| Crystal | Symmetry | System | Functional | Remark | Result |
|---|---|---|---|---|---|
| Ge5Sn | I-4m2, No. 119 | indium on the tin site (In_Sn), 1/5 substitution | r2SCAN | - | density of states within about 0.4 eV of the Fermi level 0.127 states/eV per atom |
| vanadium bismuth antimonide V6Bi3Sb | R3m, No. 160 | - | PBEsol | - | density of states within about 0.4 eV of the Fermi level 0.944 states/eV per atom; energy of mixing from V3Sb2 and V3Bi2 in the R-3m structure 13.31 meV/atom |
| lithium iron telluride Li2FeTe2 | P-4m2, No. 115 | - | revTPSS | not the ground state; doubtful | density of states within about 0.4 eV of the Fermi level 0.575 states/eV per atom; spin polarisation near the Fermi level -84.63 % |
| NbWS4 | Pmma | neutral S-on-W antisite, 24-atom cell | PBE+D3(BJ) | doubtful: the average over energy may be far from the value at the Fermi level itself, and can even change the other way | density of states within about 0.4 eV of the Fermi level 0.367 states/eV per atom |
| hafnium nitride HfN | P63/mmc, No. 194 | zirconium on the hafnium site (Zr_Hf), 25% Zr-doped, under -3% (0001) epitaxial strain | r2SCAN | - | density of states within about 0.4 eV of the Fermi level 0.267 states/eV per atom |
| SrPtSi | P213 | - | SCAN | - | density of states within about 0.4 eV of the Fermi level 0.232 states/eV per atom |
| lithium titanium sulfide LiTi3S6 | P-3m1, No. 164 | vanadium on the titanium site (site 1 of 2), 1/12 substitution | PBE+D3(BJ) | - | density of states within about 0.4 eV of the Fermi level 0.368 states/eV per atom; spin polarisation near the Fermi level 14.54 %; net spin moment of the cell 2.127 μB; largest spin moment on one atom 1.379 μB |
| barium cadmium antimonide BaCd2Sb2 | P-3m1, No. 164 | neutral barium vacancy (V_Ba), 30 atoms per supercell | PBEsol | - | density of states within about 0.4 eV of the Fermi level 0.282 states/eV per atom |
| titanium tungsten germanide Ti9WGe6 | Amm2, No. 38 | neutral germanium vacancy (V_Ge) (site 4 of 4), 32 atoms per supercell | r2SCAN | - | density of states within about 0.4 eV of the Fermi level 0.742 states/eV per atom |
| platinum palladium germanide PtPdGe2 | P21, No. 4 | neutral platinum-on-palladium antisite defect (Pt_Pd), 32 atoms per supercell | r2SCAN | - | density of states within about 0.4 eV of the Fermi level 0.309 states/eV per atom |
| quaternary Heusler MnCoNiSn | F-43m, No. 216 | neutral tin-on-cobalt antisite defect (Sn_Co), 32 atoms per supercell | LDA | - | density of states within about 0.4 eV of the Fermi level 0.802 states/eV per atom; spin polarisation near the Fermi level -30.62 %; net spin moment of the cell 34.89 μB; largest spin moment on one atom 3.253 μB |
| CoNi2Si6 | Immm | - | PW91 | - | density of states within about 0.4 eV of the Fermi level 0.198 states/eV per atom |
| ordered W0.75Mo0.25B2 | P3m1, No. 156 | - | WC | doubtful: the average over energy may be far from the value at the Fermi level itself, and can even change the other way | density of states within about 0.4 eV of the Fermi level 0.273 states/eV per atom |
| scandium iridium arsenide ScIrAs | P-62m, No. 189 | sulfur on the arsenic site (S_As) (next to 6 Ir and 3 Sc), S doping level: 11.1% | PBEsol | - | density of states within about 0.4 eV of the Fermi level 0.439 states/eV per atom |
| strontium indium cadmium antimonide SrInCdSb2 | P3m1, No. 156 | tin on the antimony site (Sn_Sb) (next to 1 Cd and 3 In), Sn doping level: 8.33% | LAK | - | density of states within about 0.4 eV of the Fermi level 0.256 states/eV per atom |
| hexagonal close-packed Al | - | indium at a substitutional site (In_Al), In doping level: 3.12% | LDA | - | density of states within about 0.4 eV of the Fermi level 0.406 states/eV per atom |